formula	symmetry	case	method	remark	potential energy over the perfect crystal's (at the trajectory's highest frame) [eV]
AlSb	F-43m, no. 216	Sb knock-on, bonded to 4 Al, 144-atom cell at 0 K, kicked along [1 0.08 0.09], 55° from pointing at a bonded neighbour, on a line that passes 1.6 Å from the Al atom 4.9 Å ahead, one trajectory after a recoil of 14.3 eV	RPBE on r²SCAN geometries	not checked against measurements	10.68